When orthorhombic Co4Mn3Ge [No. 65] is calculated with PET-OMat-S (machine-learned potential), the energy relative to the I4/mmm order is 22.59 meV/atom.
When orthorhombic ordered In0.25Al0.75As [No. 47] is calculated with GFN1-xTB (tight binding) (remark: doubtful: it includes the strain energy of another functional's geometry), the energy relative to the I4/mmm order is 7.735 meV/atom.
When orthorhombic Yb4SiSe3 [No. 47] is calculated with HSE06 (remark: doubtful: it includes the strain energy of another functional's geometry), the energy relative to the I4/mmm order is -21.65 meV/atom.
When orthorhombic BiSc4Se3 [No. 47] is calculated with HSE06 (remark: doubtful: it includes the strain energy of another functional's geometry), the energy relative to the I4/mmm order is -11.32 meV/atom.